First-principles data

Formula, System, Functional, Remark, Result
bilayer of H-WSTe (Te-W-S from the bottom) on MoSe2 in AbA BcB stacking, "atomic planes listed from the bottom, A/B/C for anions, layers strained to share one in-plane unit cell", r2SCAN+rVV10, not checked against measurements, interlayer distance between facing atomic planes 3.508 Å; potential step (top vacuum minus bottom vacuum) -1356.6 mV; interlayer shear mode of rigid layers 13.2 cm⁻¹; rigid-layer LBM frequency 25.9 cm⁻¹; interlayer electron transfer (bottom to top) -3.94 ×10¹² cm⁻²
bare non-crystalline InGaZnO4, "C atom (bonded to 3 H and N; C-N 1.48 Å) of intact adsorbed (3-dimethylaminopropyl)dimethylindium, areal coverage of 0.86 per square nanometer", r2SCAN ΔSCF on r2SCAN+rVV10 geometries, "not checked against measurements; one small patch, and a learned potential made the glass; partly dissociated, with a bond stretched by over 18%; at best metastable, as a reacted form is lower", core-level C 1s binding-energy shift (relative to C bonded to 3 H and N in gaseous InMe2(dmp)) 0.78 eV; initial-state part of the C 1s shift (relative to C bonded to 3 H and N in gaseous InMe2(dmp)) 1.59 eV; final-state (screening) part of the C 1s shift (relative to C bonded to 3 H and N in gaseous InMe2(dmp)) -0.81 eV
hydroxylated α-cristobalite SiO2(101) with 4.9 single silanols per nm², "reaction O-Hf(NEt2)3* → O-Hf(NEt2)(NEtCHMe)* + HNEt2 (hydrogen transfer between ligands; following O-H* + Hf(NEt2)4 → O-Hf(NEt2)3* + HNEt2; the grafted Hf is bonded to one O and one OH of the surface), A = 1.63 nm² per surface cell", RPBE//r2SCAN+rVV10, not checked against measurements, activation energy 1.51 eV
Mo at the (20-21)[1-210] symmetric tilt boundary in hexagonal close-packed Ru, "substituted for Ru, areal solute concentration 4.18 atoms/nm²", DFT (r2SCAN), -, "min. Mo-Ru interatomic distance, d_min 2.69 Å; closest Mo-Mo approach 2.70 Å; Q_Bader of solute Mo 0.69 e; additional expansion perpendicular to the boundary plane vs. the clean boundary 0.04 Å"